Simulation summary

crystal; case; theory; remark; Bader charge on Mo in the ground state [e]; atoms-in-molecules (AIM) charge on Mo with the core vacancy present and its charge counted [e]
bare Mo(110); "surface Mo atom (bonded to 10 Mo, and to Al of the adsorbate; 0.1 Å below the adsorbate-free surface's top heavy atom) beside intact adsorbed AlCl3, coverage 0.89 per nm²"; r2SCAN on r2SCAN+rVV10 geometries; at best metastable, as a reacted form is lower; -0.49; -0.95